Computed values

Calculations on the (0001) surface plane of Sc2O3 (scandium oxide) (R-3c) with r2SCAN yield a surface energy σ of 1.7 J/m^2.

With r2SCAN, we obtain for the (10-14) surface plane of PbMgO3 (R3c) (remark: may be polar) a surface energy σ of 1.4 J/m^2.

With r2SCAN+rVV10, we obtain for the (011) surface plane of CsAgSe4 (P2_12_12_1) a surface energy σ of 0.3 J/m^2.

With r2SCAN, we obtain for the (111) surface plane of ScZr3N (Pm-3m) a surface energy σ of 1.7 J/m^2.

Calculations on the (01-1) surface plane of Sc4Hf3O12 (P-1) with r2SCAN yield a surface energy σ of 1.2 J/m^2.

With r2SCAN, we obtain for the (001) surface plane of Pb16Zn4Ti4Nb7AsO48 (Cm) a surface energy σ of 0.8 J/m^2.

With r2SCAN, we obtain for the (10-11) surface plane of RbYTe2 (P6_3/mmc) a surface energy σ of 0.4 J/m^2.

Calculations on the (11-1) surface of Co6Al19 (C2/m) (no spin) with r2SCAN yield a surface energy σ of 1.5 J/m^2.

With r2SCAN, we obtain for the (20-21) surface plane of C14 HfAl2 (P6_3/mmc) a surface energy σ of 1.8 J/m^2.

With r2SCAN, we obtain for the (112) surface plane of MnNi2 (I4_1/amd) a surface energy σ of 2.3 J/m^2.

With r2SCAN, we obtain for the (100) surface of Zr3O3N2 (Cmcm) a surface energy σ of 1.2 J/m^2.

Calculations on the (010) surface of NaCu3O2 (Ibam) with r2SCAN (remark: may be polar) yield a surface energy σ of 1.7 J/m^2.

Calculations on the (20-1) surface plane of Cu2ZnSiTe2S2 (C2) with r2SCAN yield a surface energy σ of 0.5 J/m^2.

With r2SCAN, we obtain for the (001) surface plane of W2Mo (Fmmm) a surface energy σ of 3.3 J/m^2.

With PBEsol, we obtain for the (111) surface plane of L12 NbZn3 a surface energy σ of 2.1 J/m^2.

Calculations on the (001) surface plane of Zr3As (P4_2/n) with r2SCAN yield a surface energy σ of 1.8 J/m^2.

Calculations on the (010) surface of Li2MnN2 (Ibam) with r2SCAN yield a surface energy σ of 0.8 J/m^2.

Calculations on the (102) surface plane of AgZn2BO4 (I-42m) with r2SCAN+rVV10 yield a surface energy σ of 1.2 J/m^2.

With r2SCAN, we obtain for the (110) surface of Nb3Ir (Pm-3n) a surface energy σ of 2.9 J/m^2.

Calculations on the (10-14) surface plane of Li5ICl4 (R-3m) with r2SCAN yield a surface energy σ of 0.1 J/m^2.

Calculations on the (001) surface plane of double perovskite Ca2AlNbO6 with r2SCAN yield a surface energy σ of 1.4 J/m^2.

Calculations on the (11-20) surface of InSbSe3 (R3m) with r2SCAN+rVV10 yield a surface energy σ of 0.5 J/m^2.

With r2SCAN, we obtain for the (111) surface plane of LiCu8Al27As18Se18 (P-4m2) (remark: may be polar) a surface energy σ of 0.9 J/m^2.

Calculations on the (1-20) surface plane of Sn15GeH64 (P1) with r2SCAN+rVV10 yield a surface energy σ of 0.1 J/m^2.

Calculations on the (001) surface of TmNb2Al4 (I4/mmm) with r2SCAN+rVV10 yield a surface energy σ of 2.2 J/m^2.

Calculations on the (001) surface of YWC2 (Pnma) with r2SCAN yield a surface energy σ of 1.8 J/m^2.

With r2SCAN, we obtain for the (10-11) surface plane of Sc3Rh4Zn (R-3m) a surface energy σ of 2.0 J/m^2.

With r2SCAN, we obtain for the (110) surface plane of TbNi2B2C (I4/mmm) (no spin) a surface energy σ of 1.9 J/m^2.

Calculations on the (10-13) surface plane of ScMg2Au3 (P-3m1) with r2SCAN yield a surface energy σ of 1.1 J/m^2.

Calculations on the (010) surface plane of SrCaTi2O6 (Pmc2_1) with r2SCAN yield a surface energy σ of 1.1 J/m^2.

Calculations on the (0001) surface plane of HfTi2N (P6_3/mmc) with r2SCAN yield a surface energy σ of 2.1 J/m^2.

Calculations on the (221) surface plane of LaPd3Pt2 (Cmmm) with r2SCAN yield a surface energy σ of 1.5 J/m^2.